Computed values

Crystal & Symmetry & Theory & Remark & Harmonic ΔG of formation from Ti(s) + H₂(g) at 200 °C and 1 bar H₂ [eV/atom] & Harmonic ΔG of formation from Ti(s) + H₂(g) at 300 °C and 1 bar H₂ [eV/atom] & Harmonic ΔG of formation from Ti(s) + H₂(g) at 400 °C and 1 bar H₂ [eV/atom] \\
\hline
ε-TiH₂ & No. 139 & RPBE//rev-vdW-DF2 & not checked against measurements & -0.137 & -0.087 & -0.037 \\